{"formula": "double perovskite Ba2CdTeO6", "xc": "r2SCAN+rVV10", "formation energy from the elements [eV per atom]": -2.25}
{"formula": "antifluorite magnesium germanide", "sg": "Fm-3m, #225", "xc": "r2SCAN+rVV10", "formation energy from the elements [eV per atom]": -0.35, "expt.": "formation enthalpy -115 kJ/mol"}
{"formula": "TiZn2Ga", "sg": "P4/mmm", "xc": "DFT (r2SCAN)", "formation energy from the elements [eV per atom]": -0.37}
{"formula": "Y2CuTe", "sg": "Cmcm", "xc": "hybrid DFT (HSE06)", "formation energy from the elements [eV per atom]": -0.86}